First-principles data

| Compound | System | Method | Remark | Fermi contact coupling A_iso of ¹⁷O [MHz] | Principal value of A(¹⁷O) with the smallest magnitude [MHz] | Intermediate-magnitude principal value of the ¹⁷O hyperfine tensor [MHz] | ¹⁷O hyperfine tensor eigenvalue of greatest magnitude [MHz] |
|---|---|---|---|---|---|---|---|
| a-InGaZnO₄ (cooling rate 3 K/ps) | O atom (neighbours Zn at 1.93 Å (which has 4 O), Zn at 1.95 Å (4 O), In at 2.09 Å (4 O); 2.31 Å from the defect) at an O vacancy (charge +1; the missing O was bonded to 1 In, 1 Ga and 2 Zn; nearest metals Zn at 1.9 Å, Ga at 2.0 Å, In at 2.5 Å, Zn at 2.9 Å and Ga at 3.7 Å) | LAK on r2SCAN geometries | not checked against measurements; a learned potential made the glass; this form is never the stable one in HSE06 | -37.9 | -27.4 | -27.5 | -58.7 |